DFT results

DFT (r2SCAN) gives TbScS3 (Pnma) an electron band mass of 1.30 mₑ.
r²SCAN+rVV10 gives ClFLi (P-1) an electron band mass of 5.60 mₑ.
DFT (r2SCAN) predicts that CoNa4O8Tl3 (R-3m) has an electron band mass of 0.40 mₑ.
r²SCAN+rVV10 predicts that C15H17NO (P2_1) has an electron band mass of 4.30 mₑ.
r²SCAN+rVV10 predicts that AgSO3F (C2/m) has an electron band mass of 0.56 mₑ.
r²SCAN+U predicts that Ga4MgNiO8 (R3m) has an electron band mass of 0.28 mₑ.
DFT (r2SCAN) gives CeCs2O4Sr (P2/m) an electron band mass of 33.00 mₑ.
r²SCAN+rVV10 predicts that I6Na2Tc (R-3) has an electron band mass of 2.90 mₑ.
r²SCAN+rVV10 predicts that Br3GaMg (Pnma) has an electron band mass of 0.85 mₑ.
DFT (r2SCAN) predicts that K2TaNbO6 (P4mm) has an electron band mass of 0.46 mₑ.
r²SCAN+U gives Ca5Co2O12Sc2 (C2) an electron band mass of 34.00 mₑ.
DFT (r2SCAN) gives KTa3O6(TeO3)2 (Pbcm) an electron band mass of 1.60 mₑ.
r²SCAN+rVV10 predicts that As2Ba4O (Cmce) has an electron band mass of 0.36 mₑ.
r²SCAN+rVV10 predicts that K2Al2Sb3 (P21/c) has an electron band mass of 0.46 mₑ.
r²SCAN+rVV10 predicts that AsBrS (P2_1/c) has an electron band mass of 0.87 mₑ.
r²SCAN+rVV10 predicts that AlGaIn2Se6 (C2/c) has an electron band mass of 0.31 mₑ.
r²SCAN+U predicts that NaO2V (C2/m) has an electron band mass of 3.10 mₑ.
r²SCAN+rVV10 gives PRbSSe2 (Immm) an electron band mass of 0.80 mₑ.
r²SCAN+rVV10 predicts that RbNaAuAs (P21/m) has an electron band mass of 0.20 mₑ.
DFT (r2SCAN) gives GdCrS3 (Pnma) an electron band mass of 0.56 mₑ.
DFT (r2SCAN) gives AgC2K (P4/mmm) an electron band mass of 0.56 mₑ.
DFT (r2SCAN) predicts that K3Na2O6Tc (C2/m) has an electron band mass of 1.80 mₑ.
DFT (r2SCAN) predicts that CaSnSr (Pnma) has an electron band mass of 0.26 mₑ.
r²SCAN+rVV10 gives C38H12F10N4 (P-1) an electron band mass of 2.10 mₑ.